Computed values

| Crystal | Symmetry | Theory | Result |
|---|---|---|---|
| BaGd2Te4 | Pnma | r2SCAN+rVV10 | root-mean-square displacement of Ba along one axis at 0 K 0.042 Å; root-mean-square displacement of Gd along one axis at 0 K 0.038 Å; root-mean-square displacement of Te along one axis at 0 K 0.040 Å |
| Sc2Rh5GeB2 | P4/mbm | HSE06 + SOC | undoped Seebeck coefficient at 300 K -11 μV/K; undoped Seebeck coefficient at 600 K -21 μV/K; undoped Seebeck coefficient at 900 K -28 μV/K |